Calculated properties

tetragonal At4 Rb3 Tl1 in I4/mmm, no. 139; r2SCAN+rVV10; field gradient Vzz (Tl): -3.54 ×10²¹ V/m²; field gradient's asymmetry (Tl): 0.00
Ni4Sn in Imma; r2SCAN; states at the Fermi level per eV per atom of its element (Ni 3d): 0.92; states at the Fermi level per eV per atom of its element (Sn 5s): 0.047; states at the Fermi level per eV per atom of its element (Sn 5p): 0.26
monoclinic As3 Ge2 Si1 in C2/m, no. 12; r2SCAN+rVV10; energy above hull: 2 meV/atom; cohesive energy: 3.76 eV/atom; density: 4.71 g/cm³
orthorhombic tantalum tungsten sulfide (TaWS4) in Amm2, no. 38; r2SCAN+rVV10; absorption of a small sphere in water (400 to 700 nm): 2.9 μm²/μm³; absorption of a small sphere in water (700 to 1350 nm): 5.8 μm²/μm³